{"compound": "wurtzite aluminium nitride", "space_group": "#186", "system": "B_Al–N_i complex, charge 0, spin 1/2, about Cs symmetry, nucleus: Al with 5 N at 1.92 to 2.07 Å, 2.07 Å from the atom with the most spin", "method": "HSE06", "remark": "the isotropic part lacks core polarization", "isotropic ²⁷Al HFCC [MHz]": -10.2, "b(²⁷Al) = (A∥ − A_iso)/2 [MHz]": 0.54}
{"compound": "α-Al2O3", "space_group": "R-3c", "system": "F on O's site next to Zr on Al's site, charge +1, spin 1/2, about C1 symmetry, nucleus: Al with 6 O at 1.83 to 1.98 Å, 3.56 Å from the atom with the most spin", "method": "PBEsol on HSE06 geometries", "remark": "the isotropic part lacks core polarization", "isotropic ²⁷Al HFCC [MHz]": 18.6, "b(²⁷Al) = (A∥ − A_iso)/2 [MHz]": 1.01}